First-principles data

We ran PET-MAD-S 1.6 (machine-learned potential) on Se_Te (site 1 of 2) in Pb5S2Te3 (C2/m, monoclinic) (sublattice concentration 1/9) and found that its substitutional energy is -0.30 eV. When Bi substituting for V (site 2 of 2) in Mo2V2S3Se5 (Pm) (1 in 4) is calculated with BEEF-vdW (remark: doubtful: it includes the strain energy of another functional's geometry), the substitutional energy is 4.56 eV. We ran SevenNet-l3i5 (machine-learned potential) on Zr_Y in Pt9TaY2 (P4/mmm, tetragonal) (sublattice concentration 1/4) and found that its substitutional energy is -0.04 eV. When Sb_Cd (site 5 of 5) in Zn5Cd5S8Te2 (P1, triclinic) (sublattice concentration 1/10) is calculated with MACE-MPA-0 (machine-learned potential), the substitutional energy is 2.05 eV. We ran DFT (PBEsol) on Mn substituting for Fe (next to 1 Co, 10 Fe and 3 Pd) in Fe6CoPd (R-3m) (1 in 24) and found that its substitutional energy is 0.23 eV. We ran DFT (PBEsol) on P_C (site 3 of 3) in Si6C5Ge (C222, orthorhombic) (sublattice concentration 1/20) and found that its substitutional energy is 0.45 eV. When Ag_Ge in chalcopyrite zinc germanium diarsenide (I-42d, tetragonal) (sublattice concentration 1/8) is calculated with SevenNet-l3i5 (machine-learned potential), the substitutional energy is 1.68 eV. We ran r²SCAN+SOC on W_Mo in Ni2MoSi3 (R3m, rhombohedral) (sublattice concentration 1/4) and found that its substitutional energy is 0.45 eV. We ran PET-OMat-S (machine-learned potential) on Pt_Ge in post-perovskite magnesium metagermanate (Cmcm, orthorhombic) (sublattice concentration 1/6) and found that its substitutional energy is 3.22 eV. When W_Ti (14-fold site) in AlInCu2Pt2Ti2 (P-4m2, tetragonal) (sublattice concentration 1/8) is calculated with hybrid DFT (HSE06) (remark: doubtful), the substitutional energy is 2.84 eV. When Pb substituting for Ge in Sc3CoIn3Ge2 (P31m) (1 in 6) is calculated with SOGGA11 (remark: doubtful: it includes the strain energy of another functional's geometry), the substitutional energy is 1.04 eV. We ran DFT (PBEsol) on Bi_Te in CdAg2SiSe2Te2 (Fmm2, orthorhombic) (sublattice concentration 1/8) and found that its substitutional energy is 1.13 eV. We ran PET-OMat-S (machine-learned potential) on S_Te in Rb2TeCl2Br4 (I4/m, tetragonal) (sublattice concentration 1/4) and found that its substitutional energy is 2.44 eV. We ran r²SCAN+D3(BJ) on As_Se (site 2 of 5) in Sn4TaSe10 (P-3m1, trigonal) (sublattice concentration 1/30) and found that its substitutional energy is 1.71 eV. We ran PET-MAD-S 1.6 (machine-learned potential) on Cd_In (site 1 of 2) in SnIn3Pd12 (P4/mmm, tetragonal) (sublattice concentration 1/6) and found that its substitutional energy is 0.74 eV. When As_Si (8-fold site) in Fe5USi3 (P4/mmm, tetragonal) (sublattice concentration 1/12) is calculated with PET-OMat-S (machine-learned potential), the substitutional energy is 0.87 eV. We ran DFT (PBEsol) on B substituting for Si (site 2 of 3) in Sn3Si5Ge8 (I-4) (1 in 10) (remark: doubtful: it relaxed to a cell whose proportions differ from the given one's by over 8%) and found that its substitutional energy is 0.93 eV. We ran DFT (PBEsol) on Au_Mg in BeMgSi2P4 (I-4, tetragonal) (sublattice concentration 1/4) and found that its substitutional energy is 1.26 eV. When Ti substituting for V in CaVB4 (P6/mmm) (1 in 4) is calculated with DFT (r2SCAN), the substitutional energy is -0.83 eV. When W substituting for Nb in NbMo5 (C2/m) (1 in 6) is calculated with MACE-MPA-0 (machine-learned potential), the substitutional energy is 0.26 eV. When Ni_Nb in 1T-niobium(IV) selenide (P-3m1, trigonal) (sublattice concentration 1/9) is calculated with PET-OMat-S (machine-learned potential) (remark: doubtful: it includes the strain energy of another functional's geometry), the substitutional energy is 2.27 eV. We ran optB88-vdW on Sn_Pb in Pb2SrTe3 (C2/m, monoclinic) (sublattice concentration 1/10) (remark: doubtful: it includes the strain energy of another functional's geometry) and found that its substitutional energy is 0.26 eV. We ran r²SCAN+SOC on In substituting for Pd in CaPt3PdB (P6/mmm) (1 in 6) (remark: doubtful) and found that its substitutional energy is -1.17 eV. When Zn substituting for Au (site 1 of 3) in ScAu3O6 (P-1) (1 in 9) is calculated with rVV10 (remark: doubtful: it includes the strain energy of another functional's geometry), the substitutional energy is -1.58 eV. When Cd_Fe in GaCo2Fe (Fm-3m, cubic) (sublattice concentration 1/8) is calculated with r²SCAN+rVV10, the substitutional energy is 2.50 eV. When Sn_Bi (site 2 of 2) in BiSrO3 (C2/c, monoclinic) (sublattice concentration 1/8) is calculated with rev-vdW-DF2 (remark: doubtful: it includes the strain energy of another functional's geometry), the substitutional energy is -0.94 eV. We ran MACE-MPA-0 (machine-learned potential) on Ti_Zr in Ni3ZrGe2 (P6_3/mmc, hexagonal) (sublattice concentration 1/6) and found that its substitutional energy is 0.55 eV. When Re substituting for Pb in tetragonal PbTiO3 (P4mm) (1 in 8) is calculated with optB88-vdW (remark: doubtful: it includes the strain energy of another functional's geometry), the substitutional energy is 4.14 eV. When Zr substituting for Ru in L12 NbRu3 (Pm-3m) (1 in 24) is calculated with PET-OMAD-S (machine-learned potential), the substitutional energy is -0.04 eV. When Y_Ba in SrBa2TeO6 (R-3, rhombohedral) (sublattice concentration 1/8) is calculated with DFT (PBEsol) (remark: doubtful), the substitutional energy is 0.68 eV. When Mo substituting for Ta in K4Ta3BiO12 (Im-3m) (1 in 6) is calculated with DFT (PBEsol), the substitutional energy is 3.01 eV. When P_N (site 2 of 2) in GaCaLiN2 (P2_1/c, monoclinic) (sublattice concentration 1/16) is calculated with SOGGA (remark: doubtful: it includes the strain energy of another functional's geometry), the substitutional energy is 1.63 eV.